With ωB97M-V/C-PCM//B3LYP-D4, we obtain for the aqueous cleavage of the Si-O bond of Si(OSiH3)2(CH3)-OSiH3 (a cluster model of a low-k organosilicate) by water (helped by NH4⁺) (associative pathway, 3 additional explicit waters, etchant concentration 1 mol/L) (remark: this method missed its lab check; the change with temperature is unreliable) a lg(k/s⁻¹) per bond from Eyring theory at 80 °C and c(etchant) = 1 mol/L of -8.5.
Calculations on *Mo(NH)Cl → *Mo(HCl)N on β-Mo2N(001) (Mo/N termination) with RPBE//rev-vdW-DF2 (remark: a lower path, on which other bonds change too, may exist; a much lower path may exist) yield an ETS − EIS, with the adsorbed reactant as initial state of 3.01 eV.
Calculations on an adlayer of CH3 on Rh(211) (1.07 nm² cell) with r²SCAN+rVV10//rev-vdW-DF2 (remark: the slab's lower magnetic state isn't used) yield a mean adsorption energy (per adsorbate, negative for favorable adsorption) at a surface density of 10.3 nm⁻² of -1.79 eV.
Calculations on the reaction [C4H9S]* + Hf(NMe2)4 → NMe2* + [C4H9S]Hf(NMe2)3 (Hf(NMe2)4 = tetrakis(dimethylamido)hafnium) at a full inhibitor layer of butanethiol (bound by BuSH + OH* → C4H9S* + H2O; 3.0 per nm²) on m-ZrO2(-111) hydroxylated with 4.5 bridging OH nm⁻² (lateral cell area 1.33 nm², under 10 Pa of gas) with transition-state theory on HSE06-D3(BJ)//r²SCAN+rVV10 (remark: not checked against measurements; no saddle was found; the products lie above the transition state; with estimated vibrations) yield a lg of the reactive collision probability at the surface at 250 °C of -8.4.